First-principles data

Crystal & Symmetry & Theory & Remark & HSE06-calculated average altermagnetic (AM) splitting of opposite-spin bands [eV] \\
\hline
Sr2CoReO6 & P21/c & a test of r2SCAN's magnetic order (no splitting calculated) & - & 0.000 \\
Mn$_{2}$FeCl$_{6}$ & No. 12 & a test of r2SCAN+U+rVV10's magnetic order (no splitting calculated) & - & 0.000 \\
VF$_{3}$ & No. 62 & a test of r2SCAN+U's magnetic order (no splitting calculated) & - & 0.000 \\
CoCrO(PO$_{4}$) & No. 15 & a study of an altermagnet's splitting in HSE06 (with r2SCAN+U's k-mesh correction) & - & 0.092 \\
wurtzite MnTe & - & a test of r2SCAN+rVV10's magnetic order (no splitting calculated) & - & 0.000 \\
Mg2Ni4GeO8 & I4/mmm & a study of an altermagnet's splitting in HSE06 (with r2SCAN+U's k-mesh correction) & - & 0.053 \\
TlCuFeS$_{2}$ & No. 9 & a study of an altermagnet's splitting in HSE06 (with r2SCAN's k-mesh correction) & from a coarse k-mesh & 0.073 \\
SrCdOsO$_{5}$ & No. 15 & a study of an altermagnet's splitting in HSE06 (with r2SCAN's k-mesh correction) & from a coarse k-mesh & 0.056 \\